Compound & Space group & Case & observed & Functional & Remark & Result \\
\hline
C15 V$_{2}$Ta & - & - & band gap 0 eV (C-15, a metal, no gap) & PBEsol+DMFT & - & theoretical band gap 0.00 eV \\
Al7P4Sb3 & R3m & - & - & PBEsol & - & energy of formation -0.30 eV per atom \\
hexagonal HfC$_{2}$ & P6/mmm & - & - & rMS-RPBEl & - & energy of formation 0.75 eV per atom \\
monoclinic ZrLiAsO$_{5}$ & C2/c & - & - & PBEsol & - & lowest optical phonon at the zone centre (negative if imaginary) -130.9 cm⁻¹; mean electronic relative permittivity 3.612; long-wavelength refractive index (mean over directions) 1.901 \\
tetragonal PtWNb$_{6}$ & I4/mmm & - & - & HSE06 & - & lowest optical phonon at the zone centre (negative if imaginary) 106.5 cm⁻¹ \\
LaScPt2Zn & I-4m2 & +3% biaxial strain in the (001) plane & - & r²SCAN & without LO-TO splitting & top optical phonon 244 cm⁻¹ \\
tetragonal InAsS$_{4}$ & I-4 & - & - & PET-OMAD-S+D3(BJ) (machine-learned potential) & doubtful: it relaxed to a cell whose proportions differ from the given one's by over 8%; without LO-TO splitting & top optical phonon 402 cm⁻¹ \\
MnIr2Ga & Fm-3m & - & - & LDA & - & density of states within about 0.2 eV of the Fermi level 0.636 states/eV per atom; mean Fermi velocity 2.602 10⁵ m/s; spin polarisation near the Fermi level 95.07 %; largest spin moment on one atom 3.273 μB \\